Calculated properties

[LC-ωPBE-D3(BJ)/SMD//B3LYP-D4] aqueous-phase oxidation of SiH-Si at its Si-Si bond (corner site, H-passivated Si10 cluster, (111) model) by H₂O₂ with NH₃, alternative pathway (not the lowest found), stepwise oxidation, +3 explicit H2O, 1 M etchant preassociated (remark: this method missed its lab check): Δ‡G at 25 °C (greatest increase from the reactants or any preceding local minimum) = 117.4 kJ mol⁻¹
[rev-vdW-DF2] cleavage of SiH₂Cl₂* into SiH₂Cl* and Cl* on the (100) face of Co/Si-terminated CoSi predosed with 3.2 Me-amd per square nanometre, 1.56 nm² cell, Me-amd: N,N'-dimethylacetamidinate (remark: not checked against measurements; it may split as it lands; the layer rearranges into a lower form than its reference; the layer has a lower arrangement that the search missed): ΔE_rxn (species adsorbed separately) = -0.87 eV
[r²SCAN+rVV10] Ge(110), with one F on each top Ge atom, etch step (*Ge)(*GeF)2GeF + Br2(g) → (*Ge)(*GeF)GeBrF + *GeBrF (Br2 breaking the Ge-Ge chain bond), 1.36 nm² cell: length of the new Ge-Br bond in the product (shorter of two) = 2.27 Å, length of the new Ge-Br bond in the product (longer of two) = 2.27 Å
[RPBE//r²SCAN+rVV10] diamond(111):H at one monolayer, one H bonded to each outermost C atom, etch step (*C)3CH + H(g) → (*C)2CH2 + *C• (H• breaking the C-C back bond), 0.88 nm² surface cell (remark: r2SCAN+rVV10 missed its lab check on barriers; a lower path may exist; semilocal DFT tends to lower or remove radicals' barriers): E_act (adsorbed reactants → TS) = 2.15 eV, energy of the transition state with respect to the infinitely separated reactants = 2.22 eV, backward activation energy E_a,b = 0.45 eV, overall energy barrier (largest rise from any state to a later one) = 2.22 eV
[binary-encounter-Bethe (BEB) theory on G0W0 levels//ωB97X-D3(BJ)] gaseous Zn(NHtBu)2, name: bis(tert-butylamido)zinc (remark: not checked against measurements): electron energy E_max at peak ionization cross section = 78 eV
[ωB97M-V/SMD//B3LYP-D4] Int2 of Zr-O bond breaking in Zr(OH)₃-OZr(OH)₃ by HF/H₃O⁺ in aqueous solution (cluster model of ZrO₂), 3 further explicit waters, etchant at 1 mol/L, its parts already together, a path on which the metal first binds the new group; at this point: with the bond whole and a new group other than water on the metal: WBI(Zr–O_leaving) = 0.46, IAO charge on the central Zr atom = 1.78 e, q_IAO(leaving O) = -0.81 e, Wiberg bond order of the new Zr–F bond = 0.68
[r²SCAN] CdTe (space group F-43m), in biaxial tension in (111), equal strains in the plane, free along its normal (remark: not checked against measurements; in r2SCAN an instability sets in before the peak): ideal biaxial tensile strength σ_id (first peak in true stress) = 6.71 GPa, nominal equibiaxial strain at the stress maximum = 20 %, ideal biaxial strength normalised to the biaxial modulus (σ_max/M) = 0.093
[HSE06 ΔSCF on r²SCAN+rVV10 geometries] (001) facet of monoclinic-phase HfO₂, fluorinated to 7.6 bridging F per nm², N atom (bonded to 2 C and Si, and to Hf of the surface) of intact adsorbed SiMe2(NMe2)2, coverage = 0.95/nm2 (remark: its lab check passed, but had no case like this; one of several forms of this termination; the surface is metastable, as it has a lower form): N 1s BE (vs. E_vac of the adsorbate-free surface, one-point calibration to experiment) = 404.70 eV